Computed values

Cl on O's site next to Y on Zr's site in monoclinic ZrO2 (P21/c) (charge +4, at a 3-fold site of O, C1 symmetry) was studied in RPBE at r2SCAN's lattice (remark: the structure may be metastable in r2SCAN; may depend on the cell's size and k-points), where its average distance between the defect Cl atom and 2 neighboring O atoms equals 1.912 angstrom.